First-principles data

MgYAgCu [F-43m]
functional: PET-OMat-S (machine-learned potential)
bulk modulus: 65 GPa

Cu<sub>2</sub>TlAlSe<sub>4</sub> [I-4, tetragonal]
functional: DFT-LDA
volume: 22.7 Å³/atom